Computed values

1. BaSrTi₂O₆ (BST 50/50) (space group P4/mmm), under uniaxial strain of +0.75% in the [001] direction: DFT-PBE unit-cell parameter a 3.975 Å, unit-cell parameter c 8.021 Å, mass per unit volume 5.460 g cm⁻³, mean distance to the closest neighbouring atom 2.148 Å, shortest Ba–neighbor distance in the first coordination shell 2.811 Å, longest Ba–neighbour distance in the first coordination sphere 2.867 Å
2. TaHfSi2 (space group R-3m): DFT-PBE volume 18 A^3/atom
3. ordered ZnTe₀.₇₅S₀.₂₅ (space group Cm), under uniaxial strain of +3% in the [010] direction: DFT-PBEsol average electron effective mass 0.12 mₑ
4. CrVO4-type PVO₄, uniaxial ε_[100] = -3.6%, ε⊥ = 0: PBEsol0 (remark: not the ground state) magnetic moment 0.3 μB per atom